{"formula": "C₁₄H₁₁N₃O₄", "sg": "#4", "xc": "r²SCAN+rVV10", "volume [Å³ per atom]": 9.4}
{"formula": "SrCuSbTe₃", "sg": "#11", "xc": "HSE06 hybrid DFT", "calculated least direct gap [eV]": 1.12, "calculated band gap with spin-orbit coupling [eV]": 0.86, "calculated least direct gap with spin-orbit coupling [eV]": 0.91}
{"formula": "Fe₆BC", "sg": "#26", "xc": "r2SCAN meta-GGA", "plasma frequency [eV]": 2.72, "rms Fermi velocity [×10⁵ m/s]": 2.23, "resistivity times mean free path [×10⁻¹⁶ Ω m²]": 18.9, "lowest plasma frequency [eV]": 2.46, "highest plasma frequency [eV]": 2.93, "resistivity times mean free path along best axis [×10⁻¹⁶ Ω m²]": 18.3}
{"formula": "Sc₆BiP₄", "sg": "#63", "xc": "r2SCAN meta-GGA", "interband ε2 (3 eV)": 12, "interband ε2 (5 eV)": 8.9}
{"formula": "Ag6SbF12", "sg": "R-3", "xc": "r2SCAN meta-GGA", "resistivity times mean free path along worst axis [×10⁻¹⁶ Ω m²]": 297, "spin polarisation of current [%]": -99}
{"formula": "Cu₂Ni₃Se₈", "sg": "#12", "xc": "r2SCAN meta-GGA", "states at the Fermi level per eV per atom of its element (Cu 3d)": 0.23, "states at the Fermi level per eV per atom of its element (Ni 3d)": 0.45, "states at the Fermi level per eV per atom of its element (Se 4p)": 0.39}
{"formula": "USn₂S₅", "sg": "#15", "xc": "r²SCAN+rVV10", "electrons per atom (filled shells, S 3p)": 4.4, "band centre from the valence band top (filled shells, S 3p) [eV]": -2.76}
{"formula": "Ba₂Sn₆Bi", "sg": "#164", "case": "119Sn nuclear gamma resonance (NGR) spectrum", "xc": "r2SCAN meta-GGA", "isomer shift against CaSnO3 or SnO2 (Sn) [mm/s]": 2.42, "quadrupole splitting (Sn) [mm/s]": -0.82, "field gradient Vzz (Sn) [×10²¹ V/m²]": 9.75, "field gradient's asymmetry (Sn)": 0.34}
{"formula": "C11H10Cl2N2", "sg": "Cc", "xc": "r²SCAN+rVV10 shifted to the HSE06 gap", "refractive index at long wavelengths": 1.84, "electronic permittivity": 3.40, "refractive index at 589 nm": 1.92, "birefringence at long wavelengths": 0.147, "birefringence at 589 nm": 0.176, "Abbe number": 15}
{"formula": "Ba₂MnPoO₆", "sg": "#225", "xc": "r²SCAN+U", "net moment [μB per atom]": 0.00}
{"formula": "Li₄Gd₃Pb₄", "sg": "#71", "xc": "r2SCAN meta-GGA", "resistivity times mean free path along worst axis [×10⁻¹⁶ Ω m²]": 72.0}
{"formula": "Li2PtAl", "sg": "F-43m", "xc": "r2SCAN meta-GGA", "states at the Fermi level [per eV per atom]": 0.33}
{"formula": "TlPmGeS₄", "sg": "#11", "xc": "r²SCAN+rVV10", "electrons per atom (filled shells, Tl 6s)": 1.9, "band centre from the valence band top (filled shells, Tl 6s) [eV]": -3.73, "electrons per atom (filled shells, Tl 6p)": 0.8, "electrons per atom (filled shells, Pm 5d)": 1.7, "electrons per atom (filled shells, Ge 4s)": 1.1, "band centre from the valence band top (filled shells, Ge 4s) [eV]": -9.92}
{"formula": "Ca₂Pd₃ZnAs₄", "sg": "#115", "xc": "r2SCAN meta-GGA", "volume [Å³ per atom]": 19.2}
{"formula": "P2Te", "sg": "C2/m", "xc": "r²SCAN+rVV10", "elastic constant (C44) [GPa]": 16.2, "elastic constant (C55) [GPa]": 11.2, "elastic constant (C66) [GPa]": 4.1, "elastic constant (C15) [GPa]": -0.3, "elastic constant (C25) [GPa]": -3.7, "elastic constant (C35) [GPa]": -1.4}
{"formula": "TiNb₂Ga₂", "sg": "#127", "xc": "r2SCAN meta-GGA", "mean Bader charge (Ti) [e]": 1.13, "mean Bader charge (Nb) [e]": 0.59, "mean Bader charge (Ga) [e]": -1.16}
{"formula": "LiCrP₂S₇", "sg": "#5", "xc": "HSE06 hybrid DFT", "calculated band gap [eV]": 3.01}
{"formula": "C₆H₈O₄Zn", "sg": "#13", "xc": "r²SCAN+SOC", "valence spin splitting [meV]": 0.00, "valence spin splitting coefficient α [eV Å]": 0.00, "conduction spin splitting [meV]": 0.00, "conduction spin splitting coefficient α [eV Å]": 0.00}
{"formula": "Ca6CuAg3", "sg": "P21/m", "xc": "r2SCAN meta-GGA", "states at the Fermi level per eV per atom of its element (Ca 3d)": 0.57, "states at the Fermi level per eV per atom of its element (Cu 3d)": 0.052, "states at the Fermi level per eV per atom of its element (Ag 4d)": 0.025}
{"formula": "Rh₃Sb", "sg": "#194", "xc": "r2SCAN meta-GGA", "states at Fermi level with spin-orbit coupling [per eV per atom]": 0.74}
{"formula": "RhSbAs", "sg": "#14", "xc": "r²SCAN shifted to the HSE06 gap", "refractive index at 589 nm (along b)": 4.56, "refractive index at 589 nm (at 32° from a)": 5.04, "refractive index at 589 nm (at 57° from c)": 5.46}
{"formula": "MnAlF₅", "sg": "#63", "xc": "r²SCAN+U", "energy above hull [meV/atom]": 12, "density [g/cm³]": 3.47, "experiment": "MnAlF5 (Ama2): density = 3.52 g/cm³ (pycnometry)"}
{"formula": "CaMgCo₂F₈", "sg": "#65", "xc": "r²SCAN+U", "mean Bader basin volume (Ca) [Å³]": 11.4, "mean Bader basin volume (Mg) [Å³]": 4.6, "mean Bader basin volume (Co) [Å³]": 9.5, "mean Bader basin volume (F) [Å³]": 14.2}
{"formula": "La6P3Se2S", "sg": "C2/m", "xc": "r²SCAN+rVV10", "nearest neighbours (La–P) [Å]": 2.95, "nearest neighbours (La–S) [Å]": 3.04, "nearest neighbours (La–Se) [Å]": 3.08}